First-principles data

TiZrHf2O8 (No. 3), neutral titanium on the hafnium site (Ti_{Hf}) (site 2 of 2), 36-atom simulation cell
functional: revTPSS
calculated widest band gap in the vicinity of the Fermi level: 2.822 eV
calculated gap between the highest occupied and lowest unoccupied levels: 2.822 eV